Formula; Space group; System; Method; Remark; Electron work function [eV]
(001) Co2IrCr surface; Cmcm, No. 63; slab thickness = 8.0 Å; GGA-PBEsol; doubtful; 5.3